crystal	space group	method	spin polarization of the current (negative for minority spin) [%]	minimum plasma frequency over all directions [eV]	largest principal plasma frequency [eV]	resistivity–mean free path product [10⁻¹⁶ Ω m²]	ρλ along the best axis [10⁻¹⁶ Ω m²]	ρλ along the worst axis [10⁻¹⁶ Ω m²]
hexagonal S2SnTa	#194	r²SCAN	0.00	2.52	5.01	25.2	19.3	65.8
rhombohedral AsSc2Se	#166	r²SCAN	0.00	4.09	4.65	15.6	14.6	18.1